Computed values

Calculations on ThMn₂O₆ [C2/m, monoclinic] with r2SCAN+U yield a hole mass along the b-axis of 1.8 m_e, an effective mass of holes in a direction inclined at 6° to [101] of 3.0 m_e and an effective mass of holes in a direction inclined at 14° to [101̄] of 14 m_e.

Calculations on VGaO₄ [Pnc2, orthorhombic] with r²SCAN yield an energy spacing of the two uppermost valence bands of 0.02 eV.

With HSE, we obtain for Tl2NiF4 [I4/mmm] a largest magnitude of the magnetisation integrated over one Ni-centred atomic sphere of 1.74 μ_B.

With r²SCAN, we obtain for AgCa₂Sr [Pnma, orthorhombic] an average Bader volume of Sr of 28.5 Å3, an average Bader volume of Ca of 26.9 Å3 and an average Bader volume of Ag of 64.9 Å3.

With r²SCAN, we obtain for CoMgSb [R3̄m, rhombohedral] a d ln M/d ln V of 2.83 and a B of 77.6 GPa.

Calculations on Ga₃RuCa₃Ge₂ [P6̄2m, hexagonal] with r²SCAN yield a reflectance (λ = 450 nm) of 49 %, a reflectance (λ = 550 nm) of 49 %, a reflectance (λ = 633 nm) of 48 % and a reflectance (λ = 650 nm) of 47 %.

With r²SCAN, we obtain for LaNiPtSn2 [P4/nmm] a wavelength of the dip in reflectivity of 440 nm and a reflectivity at the bottom of the spectral dip of 37 %.

With r²SCAN, we obtain for Co₃Ba₂N₂ [Cmce, orthorhombic] an a-axis hole mass m_h,a of 0.44 m_e, a m_h* (∥ c) of 0.66 m_e and a hole mass along the b-axis of 2.6 m_e.

With HSE, we obtain for ZnV₂O₉P₂ [Pnma, orthorhombic] a calculated E_gap of 2.56 eV.

With r2SCAN+rVV10, we obtain for C₁₆H₈Br₄I₃S₁₂ [P1̄, triclinic] a VLT (10 nm film) of 77 %, a spectral extent of optical hyperbolicity of 0.12 eV and an average interband ε₂ between 800 and 2500 nm of 1.4.

With r²SCAN, we obtain for W₃La₂Si₄ [P2₁/c, monoclinic] an unscreened free-electron (Drude) plasma energy of 2.27 eV, a lowest principal unscreened plasma frequency of 1.65 eV, a lowest plasmon frequency of 16.44 eV, a solar absorptance of an opaque sample of 47 %, a VLT (10 nm film) of 24 % and a spectral extent of optical hyperbolicity of 0.00 eV.

Calculations on Y₄SiTe₃ [Cmmm, orthorhombic] with r2SCAN+rVV10 (remark: metallic, and in good metals electrons carry most of the heat) yield a K/μ of 1.66, a longitudinal speed of sound of 4.60 km/s, a transverse sound velocity of 2.66 km/s, an average acoustic velocity of 2.95 km/s, a Debye temperature θ_D of 289 K and a κ_L,min of 0.60 W m-1 K-1.

With r²SCAN, we obtain for InAg₄Mg [C2/m, monoclinic] a number of electrons in occupied 4d states per Ag atom of 9.8, a silver 4d band centre (filled states only, Fermi level at zero) of -5.17 eV, a number of electrons in occupied 5s states per In atom of 1.4, an indium 5s band centre (filled states only, Fermi level at zero) of -6.10 eV, a number of electrons in occupied 5p states per In atom of 3.0 and an indium 5p band centre (filled states only, Fermi level at zero) of -3.16 eV.

With r2SCAN+rVV10 shifted to the HSE06 gap, we obtain for Tm₂(C₂O₄)₃·6H₂O [P1̄, triclinic] a refractive index at 589 nm in a direction 49° from the b axis of 1.53, a n(589 nm, E ⊥ ab) of 1.67 and a refractive index at 589 nm in a direction 40° from the a axis of 1.68.

With r2SCAN+rVV10, we obtain for C₁₃H₁₂F₃N₅ [P1̄, triclinic] a calculated direct gap E_g^dir of 2.85 eV.

With r2SCAN+U, we obtain for ZrVP₂O₈ [C2/m, monoclinic] a maximum integrated spin magnetization within an atomic sphere of 2.22 μ_B.

Calculations on Rb3TaPo2S2 [Fmm2] with HSE yield a calculated direct gap E_g^dir of 2.21 eV, a calculated E_g^SOC of 1.83 eV and a calculated smallest direct gap including spin–orbit coupling (SOC) of 1.89 eV.

Calculations on SnNa₂S₂F₂ [C2/m, monoclinic] with r2SCAN shifted to the HSE06 gap yield a long-wavelength refractive index of 1.94, an electronic contribution to the dielectric constant of 3.78, an optical constant n at 589 nm of 2.01, a long-wavelength refractive-index anisotropy of 0.344, a Δn(589 nm) of 0.395 and a V-number of 20.

With r²SCAN, we obtain for InZn₃Ag₄Sr₂ [P4̄m2, tetragonal] an ε″ (interband, 3 eV) of 3.1 and an ε″ (interband, 5 eV) of 3.7.

With HSE, we obtain for CaAgZnF6 [P42nm] a calculated direct gap E_g^dir of 2.48 eV.

With r2SCAN+rVV10, we obtain for C₁₀H₁₅CuN₃O₄ [P1̄, triclinic] a calculated direct gap E_g^dir of 1.57 eV.

Calculations on BaBiCoO4 [P-1] with r2SCAN+U shifted to the HSE06 gap yield a principal index of refraction at λ = 589 nm with vibration direction 45° from c of 1.97, a refractive index at 589 nm in a direction 24° from the a axis of 2.04 and a refractive index at 589 nm in a direction 33° from the b axis of 2.14.

With r²SCAN, we obtain for Zn₆AuAg₅ [Immm, orthorhombic] an average Bader volume of Ag of 17.7 Å3, an average Bader volume of Au of 20.8 Å3 and an average Bader volume of Zn of 12.8 Å3.

Calculations on hexagonal TbO₃H₃ [P6₃/m, hexagonal] with r²SCAN yield a single-crystal elastic constant C11 of 121 GPa, a single-crystal elastic constant C12 of 48.9 GPa, a single-crystal elastic constant C13 of 64.0 GPa, a single-crystal elastic constant C33 of 185 GPa and a single-crystal elastic constant C44 of 29.3 GPa.

Calculations on CuSc6S5 [C2/m] with r²SCAN yield a spectral extent of optical hyperbolicity of 0.00 eV and an average interband ε₂ between 800 and 2500 nm of 34.

With r²SCAN, we obtain for Ga₂PdBa₂ [C2/m, monoclinic] a plasma energy of 2.93 eV, a root-mean-square Fermi velocity of 3.69 ×10⁵ m/s, a ρλ of 22.8 ×10⁻¹⁶ Ω m², a minimum plasma energy ħω_p of 1.83 eV, a plasma frequency along the direction where it is highest of 3.99 eV and a ρλ product along the best axis of 12.7 ×10⁻¹⁶ Ω m².

Calculations on Pd₉Ca₃GeB₂ [P3̄m1, trigonal] with r²SCAN yield a ρ × λ (worst axis) of 25.4 ×10⁻¹⁶ Ω m².

With r2SCAN+rVV10, we obtain for LaBa₂GeS₅ [Cmc2₁, orthorhombic] a bulk modulus of 43 GPa.

With r2SCAN+rVV10, we obtain for YAuSnSe3 [Pnma] a V_zz(Y) of 4.79 ×10²¹ V/m², a η_Q(Y) of 0.01, a V_zz(Sn) of 9.55 ×10²¹ V/m² and a η_Q(Sn) of 0.88.

With r²SCAN, we obtain for U3Ir3Sb4 [I-43d] a number of electrons in occupied 6d states per U atom of 2.9, a uranium 6d band centre (filled states only, Fermi level at zero) of -2.94 eV, a number of electrons in occupied 5f states per U atom of 2.9, a uranium 5f band centre (filled states only, Fermi level at zero) of -0.79 eV, a number of electrons in occupied 5d states per Ir atom of 8.0 and an iridium 5d band centre (filled states only, Fermi level at zero) of -2.94 eV.

With r2SCAN+rVV10, we obtain for C₁₃H₁₇NOS [P1̄, triclinic] an absolute value of the nuclear quadrupole coupling constant of nitrogen of 3.24 MHz, a highest N NQR frequency of 2.53 MHz, a V_zz(S) of -19.8 ×10²¹ V/m², a η_Q(S) of 0.89, an absolute value of the nuclear quadrupole coupling constant of sulfur of 33.2 MHz and a highest S NQR frequency of 18.6 MHz.

Calculations on RbAgAc2F8 [Pmmm] with r²SCAN yield an electronic band gap at the r2SCAN level without SOC of 3.85 eV.